Relaxed structures from a DFT study of Ru on Al's site in Al7BN8 (Cm)

They can include metastable forms and reference structures, such as a clean host or a free molecule. Learned potentials proposed many of the starting structures, and made any amorphous part.

A periodic cell (Al41B6N48Ru, atomic moments summing to 0.9 μB), relaxed in r2SCAN with forces of up to 0.28 eV/Å left:
96
Lattice="9.7657 0 0.0055 4.8829 -9.1373 0.0027 -0.0177 0 -10.5579" pbc="T T T"
Al 5.028 -6.088 -10.552
Al 4.882 -9.12 -10.548
N 12.893 -6.102 -10.528
N 8.02 -3.02 -10.546
Al 9.894 -3.039 -10.536
Al 7.358 -4.506 -9.672
N 5.506 -7.62 -9.625
Ru 7.602 -7.587 -9.567
N 10.272 -7.587 -9.623
Al 12.219 -7.573 -9.632
Al 2.488 -4.607 -9.647
N 10.37 -4.596 -9.64
N 5.482 -4.537 -9.641
N 5.506 -1.553 -9.633
Al 2.476 -1.498 -9.628
Al 7.385 -1.547 -9.64
N 10.369 -1.488 -9.628
Al 4.945 -4.588 -7.863
Al 9.832 -4.569 -7.863
Al 4.952 -1.521 -7.858
Al 4.968 -7.617 -7.848
Al 9.837 -7.644 -7.796
N 12.794 -7.502 -7.802
N 3.029 -4.707 -7.8
N 7.913 -4.467 -7.817
N 7.92 -1.664 -7.799
Al 9.835 -1.54 -7.846
N 3.037 -1.41 -7.789
N 7.942 -7.817 -7.553
N 5.534 -6.093 -6.991
N 10.587 -6.094 -7.009
B 12.217 -6.089 -6.992
Al 2.495 -3.058 -6.983
N 5.702 -3.055 -7.021
N 10.42 -3.058 -6.995
B 7.331 -3.047 -7.004
N 0.815 -0.017 -6.993
N 5.555 -0.027 -6.979
Al 7.391 -0.015 -6.978
Al 7.368 -6.082 -6.94
B 2.443 -0.02 -6.917
N 12.743 -6.099 -5.398
N 7.861 -3.046 -5.417
Al 4.873 -6.097 -5.276
N 3.132 -3.054 -5.258
Al 9.759 -3.051 -5.279
Al 5.007 -3.048 -5.265
N 2.975 -0.038 -5.339
Al 4.875 -0.016 -5.266
N 8.017 -0.005 -5.251
N 8.02 -6.082 -5.234
Al 9.894 -6.092 -5.25
Al 0.123 -0.007 -5.246
Al 12.256 -7.651 -4.369
N 5.495 -7.592 -4.36
Al 7.377 -7.587 -4.366
N 10.378 -7.645 -4.362
N 5.487 -4.593 -4.367
Al 7.366 -4.584 -4.382
Al 2.495 -4.543 -4.372
N 10.385 -4.544 -4.361
N 5.501 -1.51 -4.354
Al 7.379 -1.496 -4.369
Al 2.484 -1.581 -4.349
N 10.369 -1.559 -4.346
Al 4.954 -7.616 -2.585
Al 9.837 -7.598 -2.587
N 7.922 -4.648 -2.571
Al 9.84 -4.57 -2.588
Al 4.95 -4.544 -2.588
Al 4.954 -1.533 -2.581
Al 9.838 -1.509 -2.569
N 12.807 -7.74 -2.527
N 7.923 -7.478 -2.54
N 3.039 -4.44 -2.525
N 3.036 -1.659 -2.518
N 7.926 -1.383 -2.523
N 10.609 -9.131 -1.754
N 5.695 -6.075 -1.768
B 7.332 -6.037 -1.775
N 5.54 -9.127 -1.715
Al 7.375 -9.12 -1.737
B 12.23 -9.128 -1.743
N 10.441 -6.089 -1.732
Al 12.279 -6.091 -1.703
B 2.456 -3.044 -1.721
N 5.545 -3.039 -1.714
Al 7.387 -3.03 -1.711
N 10.593 -3.042 -1.734
N 7.874 -5.948 -0.298
N 12.744 -9.117 -0.105
N 2.983 -3.051 -0.117
N 3.203 -0.087 -0.056
Al 9.745 -6.062 -0.034
Al 4.882 -3.042 0.001
Al 5.068 -0.027 -0.006

A periodic cell (Al41B6N48Ru, atomic moments summing to 2.6 μB), relaxed in r2SCAN with forces of up to 0.24 eV/Å left:
96
Lattice="9.7657 0 0.0055 4.8829 -9.1373 0.0027 -0.0177 0 -10.5579" pbc="T T T"
Al 4.892 -9.126 -10.552
N 12.879 -6.101 -10.53
N 8.016 -3.036 -10.538
Al 9.89 -3.035 -10.533
N 5.48 -7.596 -9.619
N 10.275 -7.577 -9.624
Al 12.219 -7.579 -9.637
Al 2.487 -4.601 -9.645
N 10.368 -4.589 -9.633
N 5.482 -4.534 -9.638
Al 7.364 -4.532 -9.643
Al 7.384 -1.553 -9.64
Al 2.484 -1.491 -9.638
N 5.508 -1.549 -9.628
N 10.37 -1.487 -9.626
Ru 7.532 -7.453 -9.526
Al 4.949 -4.585 -7.858
Al 9.83 -4.557 -7.854
Al 4.952 -1.525 -7.856
Al 4.95 -7.609 -7.831
Al 9.854 -7.645 -7.799
N 12.786 -7.505 -7.803
N 3.029 -4.713 -7.8
N 7.919 -4.428 -7.795
N 7.922 -1.656 -7.797
Al 9.835 -1.54 -7.847
N 3.037 -1.428 -7.79
N 7.937 -7.858 -7.582
N 5.534 -6.093 -6.989
Al 7.373 -6.091 -6.997
N 10.582 -6.093 -7.011
B 12.217 -6.089 -6.992
Al 2.497 -3.065 -6.981
N 5.704 -3.052 -7.015
N 10.424 -3.053 -6.99
B 7.339 -3.045 -7.001
N 0.815 -0.018 -6.997
N 5.552 -0.026 -6.977
Al 7.39 -0.019 -6.974
B 2.451 -0.056 -6.931
N 12.743 -6.101 -5.401
N 7.862 -3.04 -5.412
N 2.977 -0.045 -5.351
Al 4.877 -6.095 -5.275
N 8.014 -6.09 -5.265
Al 9.887 -6.093 -5.253
N 3.134 -3.058 -5.257
Al 5.009 -3.048 -5.261
Al 9.759 -3.049 -5.276
Al 4.877 -0.019 -5.262
Al 0.125 -0.009 -5.246
N 8.018 -0.006 -5.249
Al 12.257 -7.652 -4.369
N 5.497 -7.593 -4.362
Al 7.378 -7.591 -4.38
N 10.378 -7.644 -4.363
N 5.492 -4.594 -4.367
Al 7.37 -4.59 -4.399
Al 2.498 -4.546 -4.372
N 10.386 -4.546 -4.365
Al 7.381 -1.497 -4.362
Al 2.486 -1.585 -4.348
N 10.372 -1.559 -4.345
N 5.502 -1.51 -4.349
Al 4.958 -7.619 -2.587
Al 9.837 -7.602 -2.587
N 7.922 -4.658 -2.58
Al 9.841 -4.568 -2.595
Al 4.953 -4.544 -2.591
Al 4.954 -1.533 -2.575
Al 9.842 -1.507 -2.568
N 12.809 -7.74 -2.526
N 7.922 -7.484 -2.548
N 3.041 -4.444 -2.526
N 3.037 -1.665 -2.523
N 7.929 -1.386 -2.516
N 5.699 -6.077 -1.764
B 7.337 -6.051 -1.802
N 5.546 -9.126 -1.715
Al 7.386 -9.132 -1.716
N 10.608 -9.129 -1.744
B 12.231 -9.131 -1.735
N 10.44 -6.086 -1.738
Al 12.28 -6.092 -1.711
B 2.459 -3.044 -1.718
N 5.546 -3.042 -1.713
Al 7.387 -3.039 -1.706
N 10.591 -3.044 -1.732
N 7.885 -5.958 -0.318
N 12.755 -9.119 -0.102
N 2.985 -3.059 -0.117
Al 5.017 -6.063 0.003
Al 9.782 -6.05 -0.035
Al 4.885 -3.036 0.003
N 3.196 -0.096 -0.041
Al 5.034 -0.026 0.003

A periodic cell (Al41B6N48Ru, charge +2, atomic moments summing to 0.9 μB), relaxed in r2SCAN with forces of up to 0.25 eV/Å left:
96
Lattice="9.7657 0 0.0055 4.8829 -9.1373 0.0027 -0.0177 0 -10.5579" pbc="T T T"
N 12.908 -6.103 -10.532
N 8.015 -3.028 -10.542
Al 9.887 -3.047 -10.537
N 10.343 -7.586 -9.669
Al 12.263 -7.588 -9.654
N 5.546 -7.631 -9.635
Ru 7.575 -7.597 -9.63
Al 2.494 -4.615 -9.64
N 10.373 -4.592 -9.626
N 5.493 -4.543 -9.634
Al 7.355 -4.47 -9.627
N 5.473 -1.554 -9.621
Al 7.366 -1.551 -9.638
Al 2.451 -1.543 -9.609
N 10.361 -1.498 -9.617
Al 9.964 -7.565 -7.856
N 8.061 -7.358 -7.918
Al 4.943 -4.58 -7.858
Al 9.83 -4.55 -7.851
Al 9.788 -1.573 -7.853
Al 4.988 -7.629 -7.822
N 12.822 -7.515 -7.812
N 3.041 -4.716 -7.798
N 7.911 -4.353 -7.795
N 7.893 -1.636 -7.795
Al 4.951 -1.514 -7.839
N 2.999 -1.422 -7.739
N 10.4 -9.116 -7.006
N 5.538 -6.094 -6.99
N 10.626 -6.061 -7.003
B 12.241 -6.069 -6.975
Al 7.35 -5.916 -6.951
Al 2.484 -3.124 -6.95
N 10.418 -3.053 -6.981
N 5.688 -3.043 -7.012
B 7.328 -3.019 -7
N 0.839 -0.073 -6.976
Al 7.373 -0.003 -6.978
B 2.309 -0.413 -6.772
N 12.746 -6.104 -5.392
N 7.853 -3.045 -5.396
N 2.949 -0.076 -5.412
Al 4.872 -6.101 -5.267
N 8.019 -6.097 -5.266
Al 9.899 -6.094 -5.255
Al 5.008 -3.06 -5.252
Al 9.749 -3.056 -5.264
Al 4.873 -0.02 -5.286
N 7.997 -0.009 -5.255
N 3.13 -3.072 -5.24
Al 0.089 -0.019 -5.215
N 10.354 -7.655 -4.372
Al 12.242 -7.657 -4.367
N 5.492 -7.605 -4.362
Al 7.361 -7.593 -4.396
Al 2.49 -4.558 -4.352
N 5.497 -4.606 -4.358
Al 7.374 -4.597 -4.363
N 10.377 -4.551 -4.356
N 5.482 -1.506 -4.363
Al 7.362 -1.501 -4.364
Al 2.48 -1.62 -4.315
N 10.372 -1.564 -4.335
Al 4.948 -7.63 -2.586
Al 9.838 -7.606 -2.593
Al 4.952 -4.551 -2.584
Al 9.844 -4.581 -2.585
Al 4.963 -1.541 -2.584
Al 9.825 -1.524 -2.564
N 12.802 -7.752 -2.527
N 7.913 -7.493 -2.538
N 7.92 -4.695 -2.531
N 3.04 -4.443 -2.51
N 3.044 -1.659 -2.498
N 7.917 -1.395 -2.522
N 5.706 -6.093 -1.756
B 7.316 -6.07 -1.8
Al 2.478 -0.007 -1.761
N 5.716 -0.002 -1.759
B 7.35 -0.002 -1.75
N 10.445 -6.096 -1.741
Al 12.284 -6.101 -1.709
B 2.451 -3.065 -1.71
N 10.592 -3.052 -1.727
N 5.543 -3.047 -1.711
Al 7.38 -3.042 -1.706
N 0.654 -0.002 -1.714
N 7.904 -5.999 -0.222
N 12.75 -9.135 -0.111
N 2.982 -3.053 -0.101
Al 5.037 -6.07 0.003
Al 9.826 -6.054 -0.036
Al 4.881 -3.049 -0.001
N 3.172 -0.065 -0.006
Al 5.104 -0.029 -0.007
Al 9.77 -0.021 0

A periodic cell (Al41B6N48Ru, charge +5), relaxed in r2SCAN with forces of up to 0.22 eV/Å left:
96
Lattice="9.7657 0 0.0055 4.8829 -9.1373 0.0027 -0.0177 0 -10.5579" pbc="T T T"
N 8.024 -9.095 -10.501
Al 9.914 -6.064 -10.519
N 12.934 -6.103 -10.536
Al 9.892 -3.051 -10.531
N 8.015 -3.045 -10.538
Al 5.159 -0.005 -10.549
N 7.925 -6.076 -10.4
N 5.611 -7.619 -9.62
Ru 7.466 -7.576 -9.604
N 10.409 -7.589 -9.633
Al 12.304 -7.594 -9.641
Al 2.518 -4.607 -9.622
N 10.397 -4.575 -9.602
N 5.503 -4.541 -9.632
Al 2.45 -1.565 -9.574
Al 7.358 -1.555 -9.633
N 5.457 -1.548 -9.619
N 10.363 -1.484 -9.611
Al 7.348 -4.39 -9.522
N 8.032 -7.456 -7.948
Al 10.054 -7.579 -7.837
N 12.832 -7.551 -7.814
N 3.042 -4.727 -7.781
Al 4.935 -4.585 -7.846
Al 9.848 -4.545 -7.828
N 7.935 -4.37 -7.759
N 7.881 -1.666 -7.793
Al 9.779 -1.585 -7.843
Al 4.945 -1.522 -7.83
Al 4.944 -7.651 -7.736
N 2.997 -1.428 -7.734
N 10.398 -9.132 -6.993
N 5.551 -6.11 -6.999
N 10.621 -6.057 -6.988
N 5.689 -3.055 -7.01
B 7.319 -3.005 -6.963
N 10.42 -3.049 -6.968
N 0.837 -0.08 -6.977
Al 7.372 -0.035 -6.968
B 12.237 -6.035 -6.944
Al 7.356 -5.912 -6.929
Al 2.482 -3.128 -6.933
B 2.303 -0.442 -6.76
N 12.735 -6.103 -5.402
N 7.847 -3.037 -5.396
N 2.945 -0.09 -5.419
Al 4.862 -6.102 -5.263
N 8.012 -6.113 -5.268
Al 4.995 -3.056 -5.251
Al 9.749 -3.057 -5.255
Al 4.87 -0.029 -5.273
N 7.989 -0.019 -5.25
Al 9.891 -6.098 -5.243
N 3.123 -3.077 -5.226
Al 0.073 -0.04 -5.207
Al 7.337 -7.626 -4.46
N 10.342 -7.656 -4.367
Al 12.225 -7.664 -4.38
N 5.475 -7.614 -4.374
Al 2.469 -4.557 -4.35
N 5.49 -4.609 -4.368
Al 7.362 -4.584 -4.411
N 5.471 -1.513 -4.352
Al 7.347 -1.5 -4.354
N 10.357 -4.559 -4.342
Al 2.472 -1.628 -4.304
N 10.369 -1.568 -4.324
Al 4.904 -7.658 -2.615
Al 9.836 -7.599 -2.597
N 7.881 -7.459 -2.576
N 7.885 -4.752 -2.551
Al 9.836 -4.59 -2.576
Al 4.916 -4.521 -2.613
Al 4.953 -1.542 -2.578
Al 9.813 -1.534 -2.565
N 12.772 -7.759 -2.526
N 3.014 -4.443 -2.502
N 3.032 -1.648 -2.47
N 7.902 -1.401 -2.506
B 7.214 -6.097 -2.195
Al 7.346 -9.128 -1.781
N 10.572 -9.134 -1.755
N 5.73 -6.104 -1.81
B 7.333 -0.009 -1.772
N 5.531 -9.131 -1.705
N 10.407 -6.101 -1.698
Al 12.266 -6.105 -1.71
B 2.433 -3.06 -1.706
N 5.53 -3.056 -1.709
Al 7.36 -3.06 -1.7
N 10.575 -3.056 -1.72
Al 5.034 -6.005 -0.058
N 2.976 -3.037 -0.094
N 7.855 -0.005 -0.109
Al 4.873 -3.034 -0.005
Al 9.721 -0.084 -0.035

A periodic cell (Al41B6N48Ru, charge +4, atomic moments summing to 0.9 μB), relaxed in r2SCAN with forces of up to 0.36 eV/Å left:
96
Lattice="9.7657 0 0.0055 4.8829 -9.1373 0.0027 -0.0177 0 -10.5579" pbc="T T T"
Al 5.137 -0.006 -10.554
N 8.018 -9.113 -10.517
Al 9.898 -6.063 -10.53
N 12.94 -6.1 -10.544
N 8.019 -3.043 -10.543
Al 9.896 -3.048 -10.534
N 7.954 -6.048 -10.394
N 5.586 -7.616 -9.625
Ru 7.477 -7.572 -9.594
N 10.414 -7.59 -9.646
Al 12.306 -7.589 -9.648
Al 2.524 -4.605 -9.632
N 10.404 -4.574 -9.61
N 5.499 -4.537 -9.638
Al 2.458 -1.553 -9.585
Al 7.362 -1.552 -9.64
N 5.462 -1.546 -9.626
N 10.368 -1.482 -9.616
Al 7.349 -4.403 -9.537
N 8.079 -7.41 -7.932
Al 4.939 -4.582 -7.853
Al 4.959 -7.642 -7.763
Al 10.031 -7.576 -7.848
N 12.834 -7.536 -7.815
N 3.047 -4.722 -7.791
Al 9.852 -4.544 -7.837
N 7.934 -4.361 -7.763
N 7.89 -1.654 -7.802
Al 9.784 -1.579 -7.849
Al 4.953 -1.518 -7.836
N 3.001 -1.425 -7.739
N 10.407 -9.128 -7
N 5.551 -6.103 -7
N 10.629 -6.057 -6.997
B 12.241 -6.048 -6.958
N 5.692 -3.049 -7.015
B 7.326 -3.009 -6.976
N 10.424 -3.046 -6.974
N 0.843 -0.076 -6.98
Al 7.377 -0.024 -6.976
Al 7.358 -5.921 -6.944
Al 2.487 -3.127 -6.943
B 2.307 -0.437 -6.768
N 12.74 -6.101 -5.399
N 7.854 -3.033 -5.399
N 2.951 -0.086 -5.424
Al 4.863 -6.098 -5.274
N 8.018 -6.106 -5.275
Al 9.898 -6.095 -5.254
Al 4.999 -3.055 -5.258
Al 9.753 -3.051 -5.26
Al 4.877 -0.027 -5.284
N 7.994 -0.014 -5.255
N 3.126 -3.073 -5.233
Al 0.079 -0.034 -5.216
Al 7.346 -7.619 -4.464
N 10.347 -7.655 -4.374
Al 12.232 -7.658 -4.383
N 5.484 -7.61 -4.38
Al 2.475 -4.557 -4.356
N 5.496 -4.605 -4.374
Al 7.367 -4.582 -4.418
N 5.477 -1.51 -4.358
Al 7.354 -1.497 -4.359
N 10.362 -4.554 -4.349
Al 2.478 -1.624 -4.309
N 10.375 -1.563 -4.329
Al 4.913 -7.653 -2.619
Al 9.842 -7.594 -2.603
N 7.887 -7.457 -2.583
N 7.892 -4.748 -2.557
Al 9.843 -4.589 -2.582
Al 4.923 -4.522 -2.617
Al 4.959 -1.54 -2.584
Al 9.821 -1.529 -2.568
N 12.782 -7.755 -2.532
N 3.022 -4.441 -2.509
N 3.038 -1.642 -2.48
N 7.91 -1.403 -2.513
B 7.22 -6.095 -2.193
Al 7.357 -9.123 -1.776
N 10.576 -9.131 -1.757
N 5.736 -6.099 -1.818
B 7.34 -0.006 -1.763
N 5.538 -9.127 -1.711
N 10.418 -6.097 -1.707
Al 12.271 -6.102 -1.714
B 2.439 -3.057 -1.708
N 5.535 -3.053 -1.716
Al 7.365 -3.058 -1.704
N 10.579 -3.053 -1.726
Al 5.048 -6.02 -0.053
N 2.982 -3.033 -0.103
N 7.864 -0.002 -0.122
Al 4.878 -3.036 -0.008
Al 9.737 -0.063 -0.031

A periodic cell (Al41B6N48Ru, charge -5), relaxed in r2SCAN with forces of up to 0.26 eV/Å left:
96
Lattice="9.7657 0 0.0055 4.8829 -9.1373 0.0027 -0.0177 0 -10.5579" pbc="T T T"
Al 9.924 -9.095 -10.513
Al 5.135 -6.112 -10.509
N 7.998 -3.072 -10.507
Al 9.863 -3.091 -10.518
Al 4.854 -3.034 -10.549
Al 9.659 -6.193 -10.43
N 10.684 -7.661 -9.657
Al 12.572 -7.597 -9.65
Al 2.493 -4.616 -9.66
Al 7.363 -1.574 -9.655
Al 2.51 -1.436 -9.653
N 5.017 -7.714 -9.635
Al 7.381 -4.712 -9.573
N 10.402 -4.598 -9.64
N 5.456 -4.499 -9.633
N 5.498 -1.554 -9.636
N 10.389 -1.531 -9.642
Ru 7.658 -7.126 -9.37
Al 9.715 -7.569 -8
Al 4.966 -4.564 -7.86
Al 9.729 -4.632 -7.903
Al 4.931 -1.488 -7.869
Al 9.824 -1.546 -7.866
Al 5.047 -7.595 -7.84
N 3.042 -4.709 -7.8
N 3.032 -1.494 -7.806
N 7.918 -1.545 -7.816
N 12.841 -7.437 -7.688
N 7.871 -4.212 -7.703
N 7.916 -7.947 -7.401
Al 7.397 -6.101 -7.204
N 10.408 -9.115 -7.014
Al 12.236 -9.068 -6.989
N 5.524 -6.051 -6.958
N 10.602 -6.094 -7.012
B 12.212 -6.126 -7.018
Al 2.469 -3.094 -7.007
N 10.394 -3.082 -7.006
N 5.666 -2.995 -6.996
B 7.332 -2.98 -6.993
N 0.791 -0.055 -6.977
B 2.441 -0.033 -6.895
N 7.842 -2.978 -5.391
Al 9.723 -9.126 -5.314
Al 4.866 -6.087 -5.276
N 7.993 -6.058 -5.323
Al 9.857 -6.101 -5.302
N 12.745 -6.089 -5.332
N 3.091 -3.071 -5.256
Al 9.735 -3.068 -5.294
Al 4.965 -3.028 -5.267
N 2.953 -0.102 -5.288
Al 0.09 -0.018 -5.256
N 12.865 -9.133 -5.232
Al 7.351 -4.569 -4.471
N 5.489 -7.601 -4.382
Al 7.382 -7.586 -4.449
N 10.366 -7.639 -4.374
Al 2.467 -4.558 -4.356
N 5.468 -4.569 -4.372
N 10.362 -4.558 -4.359
N 10.345 -1.575 -4.35
N 5.465 -1.49 -4.354
Al 7.343 -1.484 -4.353
Al 12.242 -7.636 -4.349
Al 2.46 -1.603 -4.322
N 7.901 -4.616 -2.687
Al 4.961 -7.626 -2.593
Al 9.825 -7.609 -2.583
N 7.927 -7.519 -2.633
Al 4.931 -4.559 -2.585
Al 9.802 -4.619 -2.564
Al 4.93 -1.533 -2.565
Al 9.824 -1.536 -2.571
N 12.818 -7.744 -2.533
N 3.023 -4.448 -2.534
N 3.017 -1.688 -2.519
N 7.913 -1.433 -2.536
N 5.688 -6.085 -1.803
B 7.341 -5.994 -1.828
N 0.678 -0.013 -1.754
N 5.718 -0.016 -1.764
Al 7.412 -9.094 -1.685
N 10.424 -6.12 -1.706
Al 12.255 -6.106 -1.679
N 5.534 -3.051 -1.719
Al 7.385 -3.093 -1.68
N 10.567 -3.064 -1.732
B 2.452 -3.042 -1.697
B 7.342 -0.06 -1.705
N 7.898 -5.815 -0.509
N 7.896 -0.11 -0.222
N 2.978 -3.046 -0.137
N 3.231 -0.077 -0.05
N 12.971 -6.024 -0.026
Al 9.773 -0.067 -0.03

A periodic cell (Al41B6N48Ru, charge -4, atomic moments summing to 0.9 μB), relaxed in r2SCAN with forces of up to 0.16 eV/Å left:
96
Lattice="9.7657 0 0.0055 4.8829 -9.1373 0.0027 -0.0177 0 -10.5579" pbc="T T T"
Al 9.939 -9.11 -10.52
Al 5.077 -6.11 -10.525
N 7.996 -3.087 -10.51
Al 9.866 -3.086 -10.522
Al 4.858 -3.046 -10.548
Al 9.691 -6.191 -10.432
N 10.674 -7.662 -9.657
Al 12.563 -7.601 -9.653
Al 2.485 -4.608 -9.658
Al 7.366 -1.58 -9.656
Al 2.509 -1.433 -9.657
N 5 -7.703 -9.638
Al 7.396 -4.687 -9.568
N 10.389 -4.599 -9.634
N 5.476 -4.523 -9.635
N 5.499 -1.564 -9.634
N 10.387 -1.527 -9.643
Ru 7.665 -7.184 -9.388
Al 9.76 -7.569 -7.986
Al 4.959 -4.568 -7.864
Al 9.761 -4.6 -7.885
Al 4.937 -1.488 -7.867
Al 9.828 -1.536 -7.867
Al 5.009 -7.595 -7.842
N 3.039 -4.701 -7.801
N 7.919 -1.556 -7.813
N 3.03 -1.47 -7.801
N 12.826 -7.437 -7.688
N 7.886 -4.231 -7.708
N 7.918 -7.939 -7.482
Al 7.406 -6.072 -7.178
N 10.406 -9.11 -7.011
Al 12.236 -9.077 -6.984
N 5.538 -6.058 -6.973
N 10.594 -6.086 -7.012
B 12.212 -6.119 -7.009
Al 2.475 -3.08 -7.002
N 10.401 -3.065 -7
N 5.671 -3.004 -7.002
B 7.336 -2.986 -6.991
N 0.794 -0.039 -6.983
B 2.434 -0.037 -6.92
N 7.845 -2.989 -5.389
Al 9.729 -9.125 -5.307
Al 4.869 -6.086 -5.284
N 7.99 -6.068 -5.328
Al 9.859 -6.1 -5.294
N 12.743 -6.085 -5.342
N 3.098 -3.064 -5.257
Al 9.738 -3.059 -5.288
Al 4.973 -3.03 -5.267
N 2.953 -0.081 -5.315
Al 0.093 -0.014 -5.256
N 12.868 -9.133 -5.234
Al 7.355 -4.578 -4.453
N 5.487 -7.596 -4.381
Al 7.377 -7.584 -4.435
N 10.364 -7.636 -4.37
Al 12.243 -7.636 -4.351
Al 2.467 -4.55 -4.359
N 5.472 -4.574 -4.372
N 10.357 -4.556 -4.358
N 10.35 -1.568 -4.351
N 5.466 -1.49 -4.356
Al 7.345 -1.484 -4.356
Al 2.465 -1.591 -4.332
N 7.899 -4.641 -2.655
Al 4.957 -7.628 -2.593
Al 9.825 -7.608 -2.58
N 7.921 -7.511 -2.619
Al 4.931 -4.558 -2.588
Al 9.806 -4.615 -2.564
Al 4.931 -1.535 -2.567
Al 9.828 -1.532 -2.573
N 12.814 -7.741 -2.531
N 3.021 -4.445 -2.535
N 3.018 -1.679 -2.522
N 7.915 -1.435 -2.538
N 5.684 -6.086 -1.793
B 7.328 -6.022 -1.816
N 5.717 -0.017 -1.767
Al 7.408 -9.1 -1.683
N 10.414 -6.116 -1.696
Al 12.247 -6.102 -1.688
N 5.535 -3.053 -1.719
Al 7.384 -3.087 -1.686
N 10.569 -3.062 -1.732
B 2.452 -3.041 -1.703
B 7.34 -0.059 -1.711
N 0.676 -0.011 -1.749
N 7.885 -5.891 -0.457
N 7.887 -0.112 -0.22
N 2.979 -3.044 -0.133
N 12.945 -6.021 -0.026
N 3.237 -0.062 -0.044
Al 9.767 -0.063 -0.03

A periodic cell (Al41B6N48Ru, charge -1, atomic moments summing to 1.6 μB), relaxed in r2SCAN with forces of up to 0.14 eV/Å left:
96
Lattice="9.7657 0 0.0055 4.8829 -9.1373 0.0027 -0.0177 0 -10.5579" pbc="T T T"
Al 4.869 -3.051 -10.551
Al 5.016 -6.098 -10.526
N 12.9 -6.1 -10.524
N 8.013 -3.057 -10.539
Al 9.891 -3.056 -10.529
N 3.151 -0.02 -10.536
Al 5.018 -0.013 -10.543
Al 9.741 -0.016 -10.538
N 5.588 -7.666 -9.739
N 10.363 -7.595 -9.659
Al 7.433 -7.66 -9.62
Al 12.257 -7.595 -9.627
Al 2.486 -4.606 -9.629
N 10.37 -4.601 -9.627
N 5.482 -4.545 -9.633
Al 7.363 -4.545 -9.638
N 5.505 -1.557 -9.644
Al 7.381 -1.565 -9.646
Al 2.499 -1.497 -9.635
N 10.386 -1.518 -9.64
Ru 4.68 -7.809 -7.943
Al 4.986 -1.519 -7.857
Al 9.813 -1.474 -7.863
N 7.985 -7.753 -7.783
Al 9.92 -7.605 -7.841
N 3.006 -4.644 -7.789
Al 4.929 -4.607 -7.847
N 7.896 -4.459 -7.8
Al 9.799 -4.521 -7.849
N 7.89 -1.709 -7.796
N 3.09 -1.402 -7.805
N 12.49 -7.314 -7.747
Al 12.306 -9.13 -7.022
N 5.528 -6.074 -6.966
Al 7.354 -6.132 -6.982
N 10.513 -6.01 -6.97
B 12.135 -6.015 -6.976
N 5.693 -3.06 -7.012
B 7.316 -3.068 -7.012
Al 2.485 -3.009 -6.983
N 10.406 -3.012 -7
N 0.97 -0.085 -6.973
B 2.524 -0.005 -6.996
N 5.568 -0.014 -6.984
N 7.909 -9.136 -5.363
N 12.722 -6.056 -5.365
N 7.86 -3.055 -5.395
Al 5.045 -9.126 -5.266
N 12.924 -9.126 -5.271
Al 4.864 -6.093 -5.283
Al 5.009 -3.051 -5.259
N 3.129 -3.033 -5.25
Al 9.76 -3.033 -5.283
Al 4.908 0.001 -5.272
N 8.001 -6.095 -5.241
Al 9.867 -6.07 -5.231
Al 7.382 -7.584 -4.354
N 10.389 -7.628 -4.354
Al 12.269 -7.632 -4.374
Al 7.364 -4.604 -4.367
Al 2.488 -4.519 -4.353
Al 2.505 -1.545 -4.359
N 5.514 -1.503 -4.357
Al 7.394 -1.49 -4.383
N 10.388 -1.543 -4.35
N 5.5 -7.586 -4.343
N 5.486 -4.591 -4.344
N 10.371 -4.522 -4.34
Al 4.964 -7.635 -2.568
Al 9.849 -7.604 -2.577
Al 4.96 -4.558 -2.572
Al 9.84 -4.576 -2.57
Al 4.966 -1.539 -2.583
Al 9.847 -1.517 -2.578
N 12.811 -7.741 -2.522
N 7.932 -7.492 -2.507
N 7.925 -4.699 -2.518
N 3.043 -4.439 -2.509
N 3.05 -1.651 -2.515
N 7.931 -1.409 -2.534
N 5.713 -6.09 -1.732
B 7.346 -6.096 -1.711
N 10.437 -6.089 -1.714
Al 12.278 -6.096 -1.695
B 2.465 -3.053 -1.711
Al 7.391 -3.051 -1.706
N 5.55 -3.046 -1.709
N 10.595 -3.049 -1.727
N 0.663 -0.015 -1.716
Al 2.503 -0.005 -1.69
N 5.712 -0.004 -1.749
B 7.342 -0.007 -1.727
N 7.856 -0.016 -0.154
N 7.884 -6.09 -0.12
N 2.99 -3.055 -0.118
Al 9.775 -6.091 0.003
